half-Heusler LiZnN / DFT-PBEsol (remark: without LO-TO splitting) / highest-frequency Γ mode without LO–TO splitting 483 1/cm